Computed values

When RbAu3BrICl2 in P4/mmm, tetragonal is calculated with r²SCAN, the density of states N(E) averaged over approximately EF ± 0.2 eV is 0.205 states/eV per atom.

When Ru3Rh in P-6m2, hexagonal is calculated with GGA-PBEsol, the density of states N(E) averaged over approximately EF ± 0.2 eV is 0.842 states/eV per atom, the Fermi-surface average of vF is 5.473 10⁵ m/s, the GH is 187.0 GPa, the polycrystalline Young's modulus (Hill) is 472.8 GPa, the second-order elastic constant C11 is 598.9 GPa and the second-order elastic constant C12 is 202.6 GPa.

We ran HSE on a two-dimensional structure of BiSbSe2Te (uniaxially strained by +4% along a shortest lattice vector, transverse dimensions unchanged) and found that its theoretical band gap Eg is 1.12 eV.

We ran PET-OMAD-S (machine-learned potential) on Al2NP in R3m, rhombohedral (+1% strain applied along the [1-100] axis) (remark: without LO-TO splitting) and found that its highest phonon wavenumber at q = 0 (without LO–TO splitting) is 644 cm⁻¹.

We ran GGA-PBEsol on a two-dimensional structure of WMoS3Se (remark: doubtful) and found that its electron affinity (EA) is 4.06 eV.

When KVF5 in Pmc21, orthorhombic is calculated with r²SCAN, the net spin moment is 0.00 μB/atom.

When Ba2TiTaO6 in P4/mmm is calculated with GGA-PBEsol, the density is 7.581 g/cm3, the average nearest-neighbour interatomic distance is 2.165 angstrom, the a is 4.032 angstrom, the unit-cell parameter c is 8.078 angstrom and the ⟨dNN⟩ (Ti site, 6-fold coordination) is 2.023 angstrom.

When FeCo2Pt in Cm, monoclinic is calculated with GGA-PBE, the ΔEf is -0.05 eV atom⁻¹.